Computed values

PBEsol ΔSCF on r²SCAN+rVV10 geometries gives a Zn atom (bonded to 2 O of the surface) of the adsorbed product of the step O-H* + O-ZnEt* → (O)2Zn* + C2H6 (earlier: ZnEt2 binds at O-H and loses Et as C2H6) on non-crystalline InGaZnO4 carrying 6.9 OH per nm² of surface (surface concentration Γ = 0.86 nm⁻²) (remark: not checked against measurements; one small patch, and a learned potential made the glass; the surface is metastable, as it has a lower form; the product may have lower forms) a core-level Zn 2p3/2 binding-energy shift (relative to Zn bonded to 2 C in gaseous ZnEt2) of -0.87 eV.
r²SCAN ΔSCF on r²SCAN+rVV10 geometries gives a surface Zn atom (bonded to 3 O, and to Br of the adsorbate; 1.4 Å below the adsorbate-free surface's top heavy atom; one of 2 alike) beside reacted HBr (split into Br (on Zn) and H (on O)) on hydroxyl-covered wurtzite-type ZnO(0001) bearing 5.6 bridge-bonded OH groups per square nanometer (surface concentration Γ = 0.92 nm⁻²) (remark: its lab check passed, but had no case like this; the slab has an unscreened polarization field; the slab's own field lowers the top's lines by roughly 0.2 eV against the substrate's; other products may be lower) a Zn 2p3/2 core-level shift with respect to the substrate line of 0.50 eV and a Zn 2p3/2 core-level shift excluding final-state screening, relative to the same line of the substrate of 0.48 eV.